BeGeN2(110) surface [I-42d, no. 122], 8.9 Å slab; r2SCAN+SOC; ionization potential: 6.2 eV
Heusler TaNi2Al; r2SCAN; DOS within ~0.2 eV of EF: 0.551 states/eV per atom; avg. Fermi velocity vF: 3.737 10⁵ m/s
Cu2BiInSe4 [I-42m, no. 121], Ti dopant on a Bi site (Ti_Bi), substitution level 1/4; HSE06; energy of substitution: -2.4 eV
Zr4CoPt(100) surface [I422, no. 97], 6.5 Å slab; SOGGA (remark: doubtful: it includes the strain energy of another functional's geometry); E_surf: 2.1 J m-2
Pd4Au2Cu5 [C2/m], (100) surface, 12.8 Å film; HSE03; calculated bandgap: 0.0 eV
AlInGa4SeS5 [Cm, no. 8]; PET-MAD-S 1.6+D3(BJ) (machine-learned potential); cell volume per atom: 23 Å³/atom
ScRh3 [Pm-3m], (111) surface, 9.0 Å film; r2SCAN; workfunction: 4.3 eV
Sr2RhGa [R3m, no. 160], Li dopant on a Ga site (Li_Ga), substitution level 1/7; HSE06; energy of substitution: 1.1 eV
La3Ti2N6(101) surface [I4/mmm, no. 139], 7.7 Å slab; r2SCAN+SOC; DOS within ~0.2 eV of EF: 0.261 states/eV per atom
Rh3In [I4/mmm], (100) surface, 3.9 Å film; r2SCAN; workfunction: 4.7 eV
B2NP [Pmn21], (100) surface, 4.3 Å film; MS0; ionization potential: 6.1 eV
KHg2AlS4(001) surface [I222, no. 23], 12.7 Å slab; HSEsol+SOC (remark: doubtful: it includes the strain energy of another functional's geometry); E_surf: 0.2 J m-2
lithium indium tungstate [C2/c, no. 15]; vdW-DF2; calculated width of the largest electronic gap close to EF: 3.226 eV; calculated E_LUMO − E_HOMO: 3.226 eV
SrCoSeO6 [P312, no. 149]; r2SCAN; formation energy from the elements: -1.5 eV/atom
NbBr2I2 [Immm, no. 71], S dopant on an I site (S_I) (site 1 of 2), substitution level 1/16; r2SCAN+rVV10; total magnetization of the cell: 1 Bohr magnetons; largest on-site spin moment: 0.322 Bohr magnetons
ZrPtS3Te [P3m1, no. 156]; r2SCAN+SOC (remark: doubtful: it includes the strain energy of another functional's geometry); formation energy from the elements: -1.1 eV/atom
Hf2PdNi9 [P4/mmm, no. 123], neutral vacancy on the Pd sublattice (V_Pd), supercell of 48 atoms; PBEsol; DOS within ~0.4 eV of EF: 1.016 states/eV per atom; spin polarisation of the electronic states near the Fermi level: -23.12 %; largest on-site spin moment: 0.488 Bohr magnetons
Rh2Co3 [R-3m], (10-11) surface, 4.5 Å film; PBEsol; workfunction: 4.8 eV
SrCrMn2F8 [Cmmm], (100) surface, 7.0 Å film; r2SCAN (remark: not the ground state); mean NN distance: 2.061 angstrom; slab thickness between the outermost nuclei: 6.532 angstrom; shortest nearest-neighbor distance: 1.921 angstrom
Au3Cu2In [Cmmm, no. 65]; WC (remark: doubtful: it includes the strain energy of another functional's geometry); formation energy from the elements: -0.1 eV/atom
Cd6S5Se [R3, no. 146], neutral Se antisite on the S site (Se_S) (site 1 of 3), pure-element reservoirs, 24-atom supercell; r2SCAN; formation enthalpy: 0.2 eV
Ba2Cu3BiO6 [P4/mmm], neutral Cu vacancy (10-fold site), 48-atom cell, from the pure elements; r2SCAN; formation enthalpy: 1.9 eV
BaZnIn4(110) surface [Cmcm, no. 63], 4.5 Å slab; LDA; calculated bandgap: 0.0 eV
monoclinic aluminum niobate [C2/m, no. 12], Ir dopant on a Nb site (Ir_Nb), with 25% iridium; r2SCAN; total magnetization of the cell: 2 Bohr magnetons